Q: What does DFT (r2SCAN) give for a neutral missing As atom in orthorhombic indium monoarsenide (InAs) (Imm2, orthorhombic) (under +2.25% of biaxial strain in the (110) plane, 32-atom cell) (remark: doubtful: the moment doesn't fit the electron count, so bands are partly filled on this k-mesh)?
A: The calculated largest gap near E_F is 0.542 eV and the calculated energy gap between occupied and unoccupied states is 0.000 eV.
Measurements on undoped InAs (cubic, F-43m) find a band gap of 0.36 eV (300 K).

Task: estimate the PBEsol+D3 result for Zn substituting for Al in CsAlO2 (Fd-3m) (1 in 8) (remark: doubtful: a missing or small moment may come from starting with too little spin, or none).
Answer: calculated largest gap near E_F 3.997 eV and calculated energy gap between occupied and unoccupied states 0.000 eV

Q: What does HSE06@PBE give for a neutral Te vacancy (site 1 of 3) in a sheet of Sb4SeTe5 (20-atom cell)?
A: The calculated largest gap near E_F is 0.553 eV and the calculated energy gap between occupied and unoccupied states is 0.553 eV.

Task: estimate the DFT (LDA) result for tetragonal ordered Sn₀.₂Si₀.₈C (I4̄m2, tetragonal).
Answer: calculated largest gap near E_F 1.068 eV and calculated energy gap between occupied and unoccupied states 1.068 eV

Q: What does HSE06@PBE give for a neutral Mg-on-Se antisite defect in kieserite-type MgH₂SeO₅ (C2/c, monoclinic) (36-atom cell) (remark: doubtful)?
A: The calculated largest gap near E_F is 2.976 eV.

Q: What does HSE06@PBE give for thenardite (disodium sulfate)?
A: The calculated largest gap near E_F is 6.737 eV and the calculated energy gap between occupied and unoccupied states is 6.737 eV.

Q: What does mBJ give for a neutral Al-on-In antisite defect in cubic ordered Al₀.₇₅In₀.₂₅N (Pm3̄m, cubic) (32-atom cell)?
A: The calculated largest gap near E_F is 3.142 eV and the calculated energy gap between occupied and unoccupied states is 3.142 eV.

Q: What does DFT-PBE give for Ge3SiO8 (C2)?
A: The calculated largest gap near E_F is 3.612 eV and the calculated energy gap between occupied and unoccupied states is 3.612 eV.